* Cu(111) (clean surface), reaction Ru(tmm)(CO)3 → Ru(tmm)(CO)2* + CO* (Ru(tmm)(CO)3 = tricarbonyl(trimethylenemethane)ruthenium) at a full inhibitor layer of pyridine (bound by pyridine → C5H4N* + ½ H2; 4.7 per nm²), 1.48 nm² cell: r²SCAN+rVV10 (remark: a surface atom is drawn up, over an unknown barrier; an unconfirmed saddle) reacting Ru-C distance at the transition state 2.84 Å, reacting C-Cu distance at the transition state 1.86 Å
* a-In-Zn-O (cation ratio In:Zn = 1:2), In atom (neighbours O at 2.10, 2.16, 2.16, 2.22, 2.30 and 2.56 Å; nearest metal Zn at 3.06 Å; 4.36 Å from the defect) at interstitial H (charge 0; as H on metal; nearest metals Zn at 1.7 Å, In at 2.4 Å, Zn at 2.8 Å, In at 2.9 Å and Zn at 3.1 Å): r2SCAN meta-GGA (remark: a learned potential made the glass; the structure isn't a minimum in HSE06; this method's Ga and In couplings were 30 to 70% too small in two measured radicals; the isotropic part lacks core polarization; this form is never the stable one in HSE06) isotropic ¹¹⁵In hyperfine coupling -65.5 MHz, principal ¹¹⁵In hyperfine value (smallest in size) -63.1 MHz, principal ¹¹⁵In hyperfine value (middle in size) -66.2 MHz, principal ¹¹⁵In hyperfine value (largest in size) -67.1 MHz
* amorphous SiO2 with 4.1 OH per nm², reaction O-H* + Ru(EtCp)(dmpd) → O-Ru(EtCp)* + Hdmpd (Ru(EtCp)(dmpd) = (2,4-dimethylpentadienyl)(ethylcyclopentadienyl)ruthenium), 1.45 nm² cell: r²SCAN+rVV10 (remark: this method missed its lab check on barriers; an approximate top, which may be no true saddle; one patch of a glass that a learned potential made; the slab has a lower form) activation barrier (from the adsorbed state) 0.69 eV, transition-state energy (relative to the separated reactants) -0.56 eV
* C–Ca pair (neutral atoms, isolated), lowest electronic state found, relative to the separate atoms: scalar-relativistic r²SCAN (remark: not checked against measurements) interaction energy (0.1 Å apart) 8947.0 eV, interaction energy (0.125 Å apart) 6294.1 eV, interaction energy (0.15 Å apart) 4658.5 eV, interaction energy (0.2 Å apart) 2781.6 eV, interaction energy (0.25 Å apart) 1765.7 eV, interaction energy (0.3 Å apart) 1171.9 eV